Computed values

compound, space group, case, method, result
monoclinic GdNiB₅O₁₀, "P2₁/c, monoclinic", 155Gd Mössbauer resonance, r²SCAN, Gd isomer shift relative to the SmPd₃ source 0.61 mm/s; Gd quadrupole interaction eQV_zz -11.19 mm/s; zz component of the Gd electric-field-gradient tensor in its principal axis system -25.4 ×10²¹ V/m²; electric field gradient asymmetry η at the gadolinium nucleus 0.46
orthorhombic CeGdAl₂O₆, "Imm2, orthorhombic", 155Gd Mössbauer resonance, r²SCAN, Gd isomer shift relative to the SmPd₃ source 0.60 mm/s; Gd quadrupole interaction eQV_zz -4.07 mm/s; zz component of the Gd electric-field-gradient tensor in its principal axis system -9.24 ×10²¹ V/m²; electric field gradient asymmetry η at the gadolinium nucleus 0.49
monoclinic Rb₂GdGaSi₄O₁₂, "C2/c, monoclinic", 155Gd Mössbauer resonance, r²SCAN, Gd isomer shift relative to the SmPd₃ source 0.55 mm/s; Gd quadrupole interaction eQV_zz 10.21 mm/s; zz component of the Gd electric-field-gradient tensor in its principal axis system 23.2 ×10²¹ V/m²; electric field gradient asymmetry η at the gadolinium nucleus 0.41
Ba3GdIrO6, R-3c, 155Gd Mössbauer spectrum, r²SCAN, Gd isomer shift relative to the SmPd₃ source 0.46 mm/s; Gd quadrupole interaction eQV_zz -16.13 mm/s; zz component of the Gd electric-field-gradient tensor in its principal axis system -36.6 ×10²¹ V/m²; electric field gradient asymmetry η at the gadolinium nucleus 0.00
RbK2GdV2O8, P-3m1, 155Gd Mössbauer spectrum, r²SCAN, Gd isomer shift relative to the SmPd₃ source 0.49 mm/s; Gd quadrupole interaction eQV_zz -2.09 mm/s; zz component of the Gd electric-field-gradient tensor in its principal axis system -4.74 ×10²¹ V/m²; electric field gradient asymmetry η at the gadolinium nucleus 0.00
monoclinic GdAsO₃, "P2₁/c, monoclinic", 155Gd Mössbauer resonance, r²SCAN, Gd isomer shift relative to the SmPd₃ source 0.62 mm/s; Gd quadrupole interaction eQV_zz 4.31 mm/s; zz component of the Gd electric-field-gradient tensor in its principal axis system 9.80 ×10²¹ V/m²; electric field gradient asymmetry η at the gadolinium nucleus 0.72
orthorhombic RbGdCuS₃, "Cmcm, orthorhombic", 155Gd Mössbauer resonance, r2SCAN+rVV10, Gd isomer shift relative to the SmPd₃ source 0.48 mm/s; Gd quadrupole interaction eQV_zz 3.11 mm/s; zz component of the Gd electric-field-gradient tensor in its principal axis system 7.07 ×10²¹ V/m²; electric field gradient asymmetry η at the gadolinium nucleus 0.11
tetragonal GdBi₂O₄At, "P4/mmm, tetragonal", 155Gd Mössbauer resonance, r²SCAN, Gd isomer shift relative to the SmPd₃ source 0.54 mm/s; Gd quadrupole interaction eQV_zz -1.92 mm/s; zz component of the Gd electric-field-gradient tensor in its principal axis system -4.36 ×10²¹ V/m²; electric field gradient asymmetry η at the gadolinium nucleus 0.00
tetragonal Gd₂Fe₃Si₅, "P4/mnc, tetragonal", 155Gd Mössbauer resonance, r²SCAN, Gd isomer shift relative to the SmPd₃ source 0.50 mm/s; Gd quadrupole interaction eQV_zz 3.59 mm/s; zz component of the Gd electric-field-gradient tensor in its principal axis system 8.17 ×10²¹ V/m²
GdZnAl, P63/mmc, 155Gd Mössbauer spectrum, r²SCAN, Gd isomer shift relative to the SmPd₃ source 0.45 mm/s; Gd quadrupole interaction eQV_zz -2.77 mm/s; zz component of the Gd electric-field-gradient tensor in its principal axis system -6.29 ×10²¹ V/m²; electric field gradient asymmetry η at the gadolinium nucleus 0.00
RbGdW2O8, C2/c, 155Gd Mössbauer spectrum, r²SCAN, Gd isomer shift relative to the SmPd₃ source 0.57 mm/s; Gd quadrupole interaction eQV_zz 5.43 mm/s; zz component of the Gd electric-field-gradient tensor in its principal axis system 12.3 ×10²¹ V/m²; electric field gradient asymmetry η at the gadolinium nucleus 0.48
cubic EuGd₂O₄, "Fd3̄m, cubic", 155Gd Mössbauer resonance, r²SCAN, Gd isomer shift relative to the SmPd₃ source 0.49 mm/s; Gd quadrupole interaction eQV_zz -6.39 mm/s; zz component of the Gd electric-field-gradient tensor in its principal axis system -14.5 ×10²¹ V/m²; electric field gradient asymmetry η at the gadolinium nucleus 0.00